Compound, Case, Functional, Remark, Reaction energy for separately adsorbed reactants and products [eV]
CH2C(CH)CH2* → CH2C(C)CH2* + H* on Ru(0001), -, RPBE//rev-vdW-DF2, not checked against measurements, -0.29
the reaction C2H4* → CH2CH* + H* on Mo(110) precovered with 8.0 O per nm², 1.12 nm² cell, optB88-vdW//rev-vdW-DF2, "not checked against measurements; the layer rearranges into a higher form than its reference, and a lower one may exist", 0.19